Q: What does r2SCAN with HSE06 band edges give for Al on Si's site in clinoenstatite (MgSiO3) [P21/c] (site 4e at 0.05 0.16 0.82, in the growth that favours it most)?
A: The defect formation enthalpy with the Fermi energy at midgap is 0.01 eV.

Q: What does r2SCAN with HSE06 band edges give for a Sn_In center in In2Cu2Se3S [C2] (in the growth that favours it most) (remark: further charges may be stable)?
A: The formation energy at the VBM for charge state +1 is -0.20 eV and the formation energy at the VBM for charge state -1 is 1.96 eV.

Q: What does r2SCAN give for the (100) surface of La2RhCuZn4 [Amm2] (ending in half a plane of Zn over Zn and LaRh)?
A: The vacuum work function is 3.88 eV.

Q: What does r2SCAN with HSE06 band edges give for a N_O center in NbLaNaKO5 [P4/nmm] (site 2c at 0.25 0.25 0.97)?
A: The full width at half maximum of the emission band at 300 K for electron capture at charge 0 is 0.70 eV.